DFT results

When solute Ni atoms in cubic rhodium aluminide (#221) (chemical potentials bounded by the elemental phases or spontaneous vacancy formation, competing compounds not considered) is calculated with optB86b-vdW on r²SCAN geometries (remark: the same calculation in r2SCAN missed its lab check; this route is in doubt), the equilibrium activation energy of diffusion by Rh vacancies, from its most stable site (Rh-rich) is 6.40 eV and the equilibrium activation energy of diffusion by Rh vacancies, from its most stable site (Al-rich) is 3.21 eV.
When solute Ru atoms in orthorhombic rhodium silicide (#62) (chemical potentials bounded by the elemental phases or spontaneous vacancy formation, competing compounds not considered) is calculated with RPBE on r²SCAN geometries (remark: the same calculation in r2SCAN missed its lab check), the equilibrium activation energy of diffusion by Rh vacancies, from its most stable site (Rh-rich) is 5.26 eV and the equilibrium activation energy of diffusion by Rh vacancies, from its most stable site (Si-rich) is 3.68 eV.